Q: What does DFT-HSE06 give for TeCl (C2/m)?
A: The computed least direct gap is 1.64 eV.

Task: estimate the r2SCAN+U result for KLi2FeF6 (I4mm).
Answer: formation energy -2.91 eV/atom

Task: estimate the DFT-r2SCAN result for lead copper manganese oxide (Pb<sub>4</sub>Cu<sub>3</sub>MnO<sub>12</sub>) (R3).
Answer: density 8.78 g/cm³, energy above competing phases 70 meV/atom and cohesive energy 4.05 eV/atom

Task: estimate the DFT-r2SCAN result for WMoC2 (Pmm2).
Answer: formation energy -0.17 eV/atom